[DFT-r2SCAN] Pb4Se5S3 (Cm): density of states within about 0.4 eV of the Fermi level = 0.505 states/eV per atom, highest zone-centre vibration of the computed cell = 250.2 cm⁻¹, energy of mixing from PbS2 and PbSe2 in the Fd-3m structure = 1.341 meV/atom
[HISS+SOC] PbSi2Ge3 (P3m1): density of states within about 0.4 eV of the Fermi level = 0.100 states/eV per atom
[DFT (LDA)] CuBrCl (P2/m): density of states within about 0.4 eV of the Fermi level = 0.983 states/eV per atom, largest spin moment on one atom = 0.000 μB
[DFT (LDA)] ScGe (P2_1/m): density of states within about 0.4 eV of the Fermi level = 0.530 states/eV per atom
[r2SCAN+SOC] Sc4HfTiIr6 (C2/m), +0.5% biaxial strain in the (100) plane: density of states within about 0.4 eV of the Fermi level = 0.436 states/eV per atom
[DFT-r2SCAN] BaAg2Sn2 (Fmmm): density of states within about 0.4 eV of the Fermi level = 0.373 states/eV per atom
[HSE12] HfTi3Zr4N2 (Fmmm): density of states within about 0.4 eV of the Fermi level = 0.605 states/eV per atom, energy of mixing from Hf2Zr2N and Ti2Zr2N in the P4/mmm structure = 7.218 meV/atom
[DFT-PBEsol] La3YSb2Se2 (Pm): density of states within about 0.4 eV of the Fermi level = 0.438 states/eV per atom, shear modulus (Hill average) = 36.07 GPa, Young's modulus (Hill average) = 91.87 GPa, highest zone-centre vibration of the computed cell = 173.9 cm⁻¹, energy of mixing from La2SbSe and Y2SbSe in the R-3m structure = 8.197 meV/atom, Poisson's ratio (Hill average) = 0.273
[DFT-HSE06] GaB2N2Sb (P3m1): density of states within about 0.4 eV of the Fermi level = 0.122 states/eV per atom
[DFT-PBEsol] Fe2Co2NiPt3 (Fmmm): density of states within about 0.4 eV of the Fermi level = 0.868 states/eV per atom, spin polarisation near the Fermi level = -39.49 %, shear modulus (Hill average) = 119.8 GPa, Young's modulus (Hill average) = 307.8 GPa, highest zone-centre vibration of the computed cell = 269.9 cm⁻¹, largest spin moment on one atom = 2.950 μB
[DFT-HSE06] La3Y3Au4Zn2 (I4/mmm): density of states within about 0.4 eV of the Fermi level = 0.592 states/eV per atom, highest zone-centre vibration of the computed cell = 150.8 cm⁻¹, energy of mixing from Y3Au2Zn and La3Au2Zn in the P4/mmm structure = 20.65 meV/atom
[OFR2] Ta2NbN3 (Amm2): density of states within about 0.4 eV of the Fermi level = 0.083 states/eV per atom
[rev-vdW-DF2] Mn3PtAs (P-4m2): density of states within about 0.4 eV of the Fermi level = 0.809 states/eV per atom, largest spin moment on one atom = 3.196 μB
[DFT (LDA)] SrCd2InSn (Fmm2): density of states within about 0.4 eV of the Fermi level = 0.255 states/eV per atom
[DFT-HSE06] PtRhB2 (F222): density of states within about 0.4 eV of the Fermi level = 0.328 states/eV per atom, highest zone-centre vibration of the computed cell = 800.4 cm⁻¹
[LDA (VWN)] LaCoAgSi2 (F222): density of states within about 0.4 eV of the Fermi level = 0.769 states/eV per atom, spin polarisation near the Fermi level = -33.28 %, largest spin moment on one atom = 0.892 μB
[DFT-HSE06] Zr4Nb4SiGe3 (I4mm): density of states within about 0.4 eV of the Fermi level = 0.337 states/eV per atom
[WC] ScFe (Pm-3m): density of states within about 0.4 eV of the Fermi level = 1.437 states/eV per atom, spin polarisation near the Fermi level = -61.34 %, largest spin moment on one atom = 0.926 μB
[DFT-PBEsol] Sn5C4Si3 (P3m1): density of states within about 0.4 eV of the Fermi level = 0.282 states/eV per atom
[HSE12s+SOC] Y6N3S2O (C2/m): density of states within about 0.4 eV of the Fermi level = 0.241 states/eV per atom
[DFT-PBEsol] Si6GeCSn4 (C2), -1.2% biaxial strain in the (001) plane: density of states within about 0.4 eV of the Fermi level = 0.162 states/eV per atom, energy relative to the unstrained cell = 2.473 meV/atom, mean in-plane stress, positive in tension = -1.469 GPa
[DFT-PBEsol] YSc3Ag6 (Amm2): density of states within about 0.4 eV of the Fermi level = 0.699 states/eV per atom, highest zone-centre vibration of the computed cell = 216.7 cm⁻¹, energy of mixing from Sc2Ag3 and Y2Ag3 in the I4/mmm structure = 11.28 meV/atom
[BLYP] InBi2Te (P-1): density of states within about 0.4 eV of the Fermi level = 0.310 states/eV per atom
[SOGGA] Sr2LaFe3O9 (P-3m1): density of states within about 0.4 eV of the Fermi level = 0.321 states/eV per atom, spin polarisation near the Fermi level = -50.33 %, largest spin moment on one atom = 2.687 μB; vs expt.: Sr2LaFe3O9 (phase not stated): ordered moment 2.8 μB (for Fe, Fe5+ site, charge-ordered state, approximate, neutron diffraction)
[vdW-DF] VW2MoSi8 (P4/mmm): density of states within about 0.4 eV of the Fermi level = 0.248 states/eV per atom
[HLE17] Se (I4/mmm): density of states within about 0.4 eV of the Fermi level = 0.633 states/eV per atom
[DFT-r2SCAN] VCr3 (Immm): density of states within about 0.4 eV of the Fermi level = 0.581 states/eV per atom, highest zone-centre vibration of the computed cell = 346.7 cm⁻¹
[DFT-PBEsol] CrPd2Zn (Fmmm): density of states within about 0.4 eV of the Fermi level = 0.671 states/eV per atom, shear modulus (Hill average) = 66.45 GPa, Young's modulus (Hill average) = 175.2 GPa, highest zone-centre vibration of the computed cell = 248.4 cm⁻¹, largest spin moment on one atom = 3.130 μB, Poisson's ratio (Hill average) = 0.318
[DFT-HSE06] La5Nb2O12 (C2/m) (remark: doubtful: a missing or small moment may come from starting with too little spin, or none): density of states within about 0.4 eV of the Fermi level = 0.084 states/eV per atom
[DFT-HSE06] Sr3NbSn2O9 (P-3m1), on the lattice of Ba3NbSn2O9: density of states within about 0.4 eV of the Fermi level = 0.131 states/eV per atom
[DFT-PBEsol] AgGaSe2 (Amm2): density of states within about 0.4 eV of the Fermi level = 0.225 states/eV per atom
[DFT-PBEsol] WMo3 (Immm): density of states within about 0.4 eV of the Fermi level = 0.608 states/eV per atom, highest zone-centre vibration of the computed cell = 270.0 cm⁻¹